DFT results

Task: estimate the r2SCAN meta-GGA result for HfTi3Ir4GeSb3 [R3m].
Answer: ρ(300 K) for 8 nm × 8 nm wire from r2SCAN 185.7 micro-ohm cm

Q: What does r²SCAN+rVV10 give for CdGeS [Pmn21]?
A: The total magnetic moment per atom is 0.00 μB/atom.

Task: estimate the Boltzmann equation in r²SCAN+U result for MoBO3 [P6322].
Answer: wave-like tunneling fraction of the lattice thermal conductivity at room temperature from the Boltzmann transport equation with r2SCAN+U 0.70 % and r2SCAN+U BTE mode-averaged phonon linewidth normalized by frequency at room temperature 0.78 %

Task: estimate the r2SCAN meta-GGA result for Mg3Ti9O16 [Pm].
Answer: density 4.14 g cm⁻³, energy relative to the most stable decomposition products 44 meV per atom and atomization energy per atom 6.37 eV atom⁻¹

Q: What does r2SCAN meta-GGA give for LiHf2Co2CuSn2 [R3m]?
A: The mean atomic volume is 15.2 Å³/atom.

Q: What does r2SCAN meta-GGA give for Ba3WC3 [P63]?
A: The mean atomic volume is 27.0 Å³/atom.

Task: estimate the r²SCAN+rVV10 result for SrPtH4 [P4/mmm].
Answer: E_form -0.45 eV atom⁻¹

Task: estimate the G0W0 from r²SCAN result for HfNb3C4 [P-3m1].
Answer: G0W0 quasiparticle lifetime of electrons 2 eV above the Fermi level 9.3 fs, electron IMFP at 2 eV (G0W0) 3.6 nm, electron IMFP at 5 eV (G0W0) 1.0 nm, inelastic lifetime τ of 2 eV holes in the G0W0 approximation 9.1 fs and G0W0 hole inelastic mean free path at 2 eV 4.4 nm

Q: What does r²SCAN+rVV10 give for TiNb2O [C2]?
A: The mean atomic volume is 14.2 Å³/atom.

Task: estimate the r2SCAN meta-GGA result for Sr5CaO6 [C2/m].
Answer: mean atomic volume 16.6 Å³/atom

Task: estimate the r²SCAN+U result for NaMoO2 [R-3m].
Answer: bulk modulus K 108 GPa

Q: What does r²SCAN+U give for WO3 [P63]?
A: The modulus of elasticity in shear is 49 GPa and the Young's modulus of elasticity is 112 GPa.

Q: What does r2SCAN meta-GGA give for Ag3Zn5Al3 [P3m1]?
A: The RMS Fermi velocity v_F,rms is 10.04 10⁵ m/s, the unscreened plasma frequency along a is 6.76 eV, the plasma frequency along the b axis is 6.76 eV and the c-axis plasma frequency is 7.30 eV.

Q: What does r2SCAN meta-GGA give for WFe2B2 [Cmmm]?
A: The E_form is -0.15 eV atom⁻¹.

Q: What does Boltzmann equation in r²SCAN, with Cd's mass set to 173 give for Mg2HgCdS4 [I-42m] (temperature: 300, mass of: Cd, mass: 173.0)?
A: The κ_l,avg (300 K, BTE, r2SCAN, mass of one element modified) is 3.92 W/(m·K), the largest principal value of the r2SCAN BTE lattice thermal conductivity tensor at room temperature with the mass of one element artificially altered is 4.82 W/(m·K), the smallest principal component of the lattice thermal conductivity tensor at room temperature from the Boltzmann transport equation with r²SCAN and a modified mass for one element is 2.11 W/(m·K), the r2SCAN-BTE phonon thermal conductivity anisotropy factor (highest/lowest direction) at room temperature after changing the atomic mass of one element is 2.28, the r2SCAN BTE isotope-pure κ_ph at room temperature, averaged over directions, with one element assigned a different mass is 3.99 W/(m·K) and the mean fractional linewidth ⟨Γ/ω⟩ at room temperature from the phonon BTE (r2SCAN, one element assigned a different mass) is 2.11 %.

Task: estimate the r2SCAN meta-GGA result for BF3 [Pm-3m].
Answer: modulus of elasticity in shear 125 GPa and Young's modulus of elasticity 311 GPa